Calculated properties

Crystal; Space group; Method; Result
BiSF; R3̄m; r²SCAN+rVV10; "density 6.62 g/cm3; energy relative to the most stable decomposition products 80 meV atom⁻¹; cohesive energy per atom 3.53 eV/atom"
VBaN₂; P4/nmm; r2SCAN meta-GGA; net magnetic moment μ 0.0 μ_B/atom